Calculated properties

formula & case & functional & remark & result \\
\hline
otherwise H-passivated Si(001)-2×1 surface & reaction SiH2CH3* + H* → SiH2* + CH4(g) (elimination from an adsorbed fragment; the group's CH3 leaves with the other site's H) at the two atoms of one dimer (Si-SiH2CH3 and Si-H), 2.36 nm² supercell & transition-state theory on RPBE//r2SCAN+rVV10 & not checked against measurements; may be too high, as the path was followed without spin & log k (base 10, s⁻¹), 400 °C -7.8; log k (base 10, s⁻¹), 600 °C -3.0; log k (base 10, s⁻¹), 800 °C -0.1; log k (base 10, s⁻¹), 1000 °C 2.0 \\
low-cristobalite SiO$_2$(101) carrying 4.9 single (Q³) SiOH groups per 100 Å² & reaction O-SiH(NMe2)2* + NH2 → O-SiH(NMe2)(NMeCH2)* + NH3 (hydrogen abstraction by a radical; following O-H* + SiH(NMe2)3 → O-SiH(NMe2)2* + HNMe2; the grafted Si is bonded to one O of the surface), cell area 1.63 nm² & transition-state theory on HSE06-D3(BJ)//r2SCAN+rVV10 & not checked against measurements; depends by tenths of an eV on whether the radical is hydrogen-bonded; depends on whether the radical takes a hydrogen bond & log10 of the rate constant (s⁻¹) for reaction from the adsorbed state at 300 °C 11.2 \\